First-principles data

- La3SbTe2 (space group Immm): the RPA on formation and cohesion (on r2SCAN's orbitals) ΔE$_{f}$^RPA -1.61 eV atom⁻¹
- orthorhombic HfZr$_{3}$N (space group #31): the RPA on formation and cohesion (on r2SCAN's orbitals) (remark: from hcp Zr) ΔE$_{f}$^RPA -0.766 eV atom⁻¹
- cubic SrF$_{2}$ (space group #225): the RPA on formation and cohesion (on r2SCAN's orbitals) ΔE$_{f}$^RPA -4.19 eV atom⁻¹, RPA atomization energy per atom 5.19 eV atom⁻¹ [expt.: formation enthalpy = -1218 kJ/mol, or -4.208 eV/atom (298 K), cohesive energy = 5.28 eV per atom (heats of formation)]
- ε1-Cu$_{3}$Ge: the RPA on formation and cohesion (on r2SCAN's orbitals) ΔE$_{f}$^RPA -0.02 eV atom⁻¹, RPA atomization energy per atom 3.43 eV atom⁻¹
- Ir6Sn5B2 (space group P-62m): the RPA on formation and cohesion (on r2SCAN's orbitals) (remark: from white Sn) ΔE$_{f}$^RPA -0.345 eV atom⁻¹
- hexagonal FeSn: the RPA on formation and cohesion (on r2SCAN's orbitals) (remark: from white Sn) ΔE$_{f}$^RPA -0.05 eV atom⁻¹
- monoclinic CaSb$_{2}$F$_{8}$ (space group #5): the RPA on formation and cohesion (on r2SCAN's orbitals) ΔE$_{f}$^RPA -2.80 eV atom⁻¹, RPA atomization energy per atom 3.96 eV atom⁻¹
- nordenskiöldine (CaSn(BO$_{3}$)$_{2}$): the RPA on formation and cohesion (on r2SCAN's orbitals) (remark: from white Sn) ΔE$_{f}$^RPA -2.68 eV atom⁻¹